| Crystal | Symmetry | Theory | Result |
|---|---|---|---|
| Mg4NbRh5 | P4/m | r2SCAN | formation energy per atom -0.60 eV/atom |
| SrLaNb2O3N3 | Pm | HSE06 | net spin moment 0.00 μB per atom |